Calculated properties

According to harmonic transition-state theory on RPBE//rev-vdW-DF2, cyclo[C(CH$_2$CH$_2$)CH(O)CHCHCHCH](ads) + O(ads) → cyclo[C(CHCH$_2$)CH(O)CHCHCHCH](ads) + OH(ads) on Ru(10-15) (remark: a lower path, on which other bonds change too, may exist) has a log10(k$_f$/s⁻¹) at 200 °C, per site at unit coverages of -5.9, a log10(k$_f$/s⁻¹) at 300 °C, per site at unit coverages of -2.6, a log10(k$_f$/s⁻¹) at 400 °C, per site at unit coverages of -0.3 and a log10 of the backward rate constant in site⁻¹ s⁻¹ at 300 °C and unit coverages of -6.7. At the HSE06 ΔSCF on r2SCAN+rVV10 geometries level, a surface Ga atom (bonded to 5 O; 4.4 Å below the adsorbate-free surface's top heavy atom) beside intact adsorbed SiHCl3 on amorphous InGaZnO$_4$ with 6.9 OH groups/nm² (at a coverage of 0.86/nm²) (remark: its lab check passed, but had no case like this; one small patch, and a learned potential made the glass; the surface is metastable, as it has a lower form; at best metastable, as a reacted form is lower; a bond of the surface opens) shows a XPS chemical shift of Ga 2p3/2 from the substrate component of 0.14 eV. At the r2SCAN ΔSCF level, an O atom (neighbours Zn at 1.90 Å (which has 4 O), In at 2.15 Å (5 O), In at 2.17 Å (6 O), In at 2.35 Å (6 O)) in amorphous 3:1:2 indium-gallium-zinc oxide (quenched sample no. 3, free of defects) (remark: not checked against measurements; a learned potential made the glass) shows a ΔE$_B$(O 1s) with respect to the pristine-film O average of 0.52 eV. At the PBEsol ΔSCF on r2SCAN+rVV10 geometries level, an F atom (in F3Si; bonded to Si, and to W of the surface; one of 2 alike) of reacted SiF4 (split into F3Si (on W) and F (on W)) on pristine W(110) (at a coverage of 0.88/nm²) (remark: not checked against measurements; other products may be lower) shows a F 1s BE shift (after adding the work function of the surface without adsorbates, reference: F attached to Si in SiF$_4$ vapor) of -3.83 eV. At the HSE06-D3(BJ)//r2SCAN+rVV10 level, the etch step (*O)3SiF + HF(g) → (*O)2SiF2 + *OH (HF breaking the Si-O back bond) on amorphous SiO$_2$ terminated with free OH groups at 1.4 per nm² (Si site, starting coordination 1 F (1.58 Å) + 3 O (1.63, 1.63, 1.65 Å), rupture of the 1.65 Å bond, lateral cell area 1.45 nm²) (remark: one patch of a glass that a learned potential made; one site of one small amorphous model; other bonds change too; the surface is metastable, as it has a lower form) shows a calculated E$_g$ of the thin slab at the TS, surface states included of 6.65 eV and a calculated HOMO–LUMO gap of the thin slab with the reaction products adsorbed, including surface states of 7.00 eV. According to r2SCAN meta-GGA, molybdenum (space group Im-3m, #229) (tensile loading in the [111] direction, uniaxial stress state) has a true axial stress σ$_t$ under 1% tensile strain of 2.58 GPa, a true axial stress σ$_t$ under 2.5% tensile strain of 6.25 GPa, a true axial stress σ$_t$ under 5% tensile strain of 11.6 GPa, a true axial stress σ$_t$ under 7.5% tensile strain of 16.1 GPa, a true axial stress σ$_t$ under 10% tensile strain of 19.5 GPa and a true axial stress σ$_t$ under 12.5% tensile strain of 22.0 GPa. According to LAK on r2SCAN geometries, an O atom (bonded to 2 In and 1 Ga at 1.84 to 2.12 Å) in amorphous 3:2:1 indium-gallium-zinc oxide (quenched sample no. 1, free of defects) (remark: such values missed their lab check; a learned potential made the glass) has an oxygen-17 quadrupolar coupling C_Q of 4.83 MHz. According to HSE06 on r2SCAN geometries, an In atom (bonded to 6 O at 2.12 to 2.29 Å) in amorphous 5:1:6 indium-gallium-zinc oxide (quenched sample no. 4, free of defects) (remark: such values missed their lab check, which had only other elements; a learned potential made the glass; the sign means little, as η is near 1) has a quadrupole coupling constant C_Q of ¹¹⁵In of 108 MHz. At the HSE06-D3(BJ)//r2SCAN+rVV10 level, the reaction SiH3* → SiH2* + H* (decomposition of an adsorbed fragment; the group's H moves to a surface Si atom that is three or more bonds from its site, and its Si atom bonds to a surface Si atom that is bonded to its site) at the two atoms of one dimer (Si-SiH3 and Si-H) on otherwise clean Si(001)-2×1 with one C atom at the nearest like top-layer site not bonded to the site (2.36 nm² surface cell) (remark: not checked against measurements; a bare dimer is flat rather than buckled in some state; its electronic state is in doubt; other bonds change too; the product isn't quite the equation's) shows a reaction energy, E(products) − E(reactants) of 0.92 eV. At the RPBE//r2SCAN+rVV10 level, the etch step (*Si)3Si(OH) + HBr(g) → (*Si)3SiBr + H2O(g) (HBr replacing OH) on Si(111), with one OH on each top Si atom (1.15 nm² cell) (remark: r2SCAN+rVV10 missed its lab check on barriers; a higher saddle may lie on the way; the saddle covers only a later part of the step) shows an activation energy relative to the start of the reaction path of 0.80 eV and a transition state energy E$_{TS}$ referenced to the free reactants of 0.74 eV. At the r2SCAN+rVV10 level, the reaction [C2H5S]* + HfCp(NMe2)3 → NMe2* + [C2H5S]Hf(C5H5)(NMe2)2 (HfCp(NMe2)3 = (cyclopentadienyl)tris(dimethylamido)hafnium) at a full inhibitor layer of ethanethiol (bound by EtSH + OH* → C2H5S* + H2O; 3.3 per nm²) on amorphous HfO$_2$ with 6.7 OH/nm² (1.19 nm² supercell) (remark: an unconfirmed saddle; one patch of a glass that a learned potential made) shows an atoms-in-molecules (AIM) charge of the reacting S atom at the transition state of -0.67 e and an atoms-in-molecules (AIM) charge of the reacting N atom at the transition state of -1.23 e. According to ωB97M-V/C-PCM//B3LYP-D4, the aqueous reaction HCl + Ga(OH)2(OGaF2(H2O))(H2O) → GaF2Cl(H2O) + Ga(OH)3(H2O) (undissociated molecules at 1 mol/L in pure water, no explicit solvent) (remark: checked against only a few measurements) has a change in Gibbs energy on reaction at 25 °C of -10.8 kJ mol⁻¹. At the r2SCAN on r2SCAN+rVV10 geometries level, a freestanding (10-10)-oriented film of wurtzite ZnO (P63mc, 3 cation layers thick) (before adsorption) (remark: not checked against measurements) shows a specific surface energy (mean of both faces) of 1.10 J/m2, a ΔE vs. bulk WZ (P63mc) of 386.2 meV per cation and an absolute vacuum-level difference between the two surfaces of 0.01 eV. According to rev-vdW-DF2, Ta(110) with one Ta atom 4.6 Å below the surface replaced by Cu (remark: this method missed its lab check on pure metals) has a ΔE$_{sub}$ (Cu from Cu(s), Ta to Ta(s)) of 0.61 eV. According to r2SCAN+rVV10, the band of the rock of CH3 bonded to C (the lower in wavenumber of 2 such; 2 modes per cell) at the reacting site after the step O-H* + Hf(MeCp)2Me(OMe) → O-Hf(MeCp)2(OMe)* + CH4 on hydroxylated α-Al2O3(0001), with 15.3 bridging OH per nm² (1.4 nm² cell) (remark: such values missed their lab check in r2SCAN+rVV10; the product may have lower forms) has a harmonic band position averaged over modes with intensities as weights of 991 cm^-1 and a ν̃_harm with H replaced by ²H of 777 cm^-1. At the r2SCAN-D4//ωB97X-D3(BJ) level, the gas-phase dissociation CF3CF2CH3 → CF3CF2CH2 + H (parent molecule: 1,1,1,2,2-pentafluoropropane) (remark: not checked against measurements) shows a BDE at 0 K of 4.25 eV. At the r2SCAN+rVV10 level, a 4-atom Ta cluster on Ir(111) (lowest heaped or upright form) shows a shortest intracluster Ta–Ta distance of 2.60 angstrom, a shortest distance to a surface Ir atom of 2.52 angstrom, an overall charge state of the cluster from Bader charge analysis of 2.85 e, a net Hirshfeld spin moment of the cluster of 1.5 μ_B and a cluster–substrate binding energy excluding the relaxation of the detached cluster (positive = bound) of 16.58 eV. According to RPBE//r2SCAN+rVV10, the reaction Ga(CH3COO)2* + F* + CH3COOH(g) → Ga(CH3COO)3* + HF(g) at a top Ga atom (originally bonded to 3 F and 2 O) on fluorinated beta-Ga$_2$O$_3$(010), 11.6 F/nm² (1.37 nm² surface cell) (remark: not checked against measurements; a state may be metastable; the surface is metastable, as it has a lower form) has a reaction energy of ligand uptake of 0.94 eV. According to PBEsol ΔSCF on r2SCAN+rVV10 geometries, a Si atom (in SiH2; bonded to 2 H, and to 2 N of the surface) of the adsorbed product of the step N-H* + N-SiH3* → (N)2SiH2* + H2 (earlier: SiH3(NiPr2) binds at N-H and loses NiPr2 as HNiPr2) on NH$_2$- and NH-covered beta-phase Si$_3$N$_4$(0001) (6.0 and 6.0 per nm², respectively) (at a coverage of 0.67/nm²) (remark: its lab check passed, but had no case like this; the product may have lower forms) has an E$_B$(Si 2p3/2) (adsorbate-free surface E$_{vac}$ = 0, calibrated to one experimental line) of 104.60 eV and a XPS chemical shift of Si 2p3/2 from the substrate component of 0.05 eV. According to scalar-relativistic r2SCAN, a free pair of neutral calcium and krypton atoms (lowest state found, positive when the dipole vector (− to +) points toward Kr) has a dipole moment μ at an interatomic distance of 3.25 Å of 2.32 D, a dipole moment μ at an interatomic distance of 3.5 Å of 1.75 D, a dipole moment μ at an interatomic distance of 3.75 Å of 1.23 D and a dipole moment μ at an interatomic distance of 4 Å of 0.82 D. According to r2SCAN+rVV10, a shorted parallel-plate capacitor made of (0001)-oriented WZ Al$_{0.67}$Sc$_{0.33}$N and (001)-oriented, rhodium-terminated RhAl electrodes (8 cation planes thick, ordered alloy with zigzag chains of the rarer cation, CsCl-type RhAl strained to fit the film, abrupt single-domain model, at the interface that the polarization points toward) (remark: not checked against measurements; the electrode is strained by up to 5.3%) has a number of contacts from film Sc to electrode Rh, normalized by interface area of 14.5 per nm², a min. contact length (film Sc to electrode Rh) of 2.58 angstrom, an interatomic distance averaged over Sc(film)···Rh(electrode) contacts of 3.03 angstrom, a number of contacts from film Sc to electrode Al, normalized by interface area of 1.2 per nm², a min. contact length (film Sc to electrode Al) of 3.45 angstrom and an interatomic distance averaged over Sc(film)···Al(electrode) contacts of 3.45 angstrom. According to DFT (PBEsol), adsorbed atomic O on the (111) surface of nickel (space group Fm-3m, #225) ((557) vicinal, no reconstruction, ⟨110⟩/{100} steps, terrace width 12.0 Å, O at step sites 7.3 Å apart along the edge, coordination: 1 Ni_edge) has a z − z(unrelaxed step edge) of 1.39 angstrom, a lateral position relative to the bulk-terminated step edge (lower-terrace side positive) of 0.78 angstrom and a d$_{min}$(O-Ni) of 1.63 angstrom.